First-principles data

When the neutral phosphorus vacancy (V_P) (site 3 of 3) in orthorhombic Al1 Ga5 P3 Sb3 [#25] (24-atom supercell, elemental reference states) is calculated with DFT-HSE06 (remark: doubtful: it includes the strain energy of another functional's geometry), the formation energy is 3.46 eV.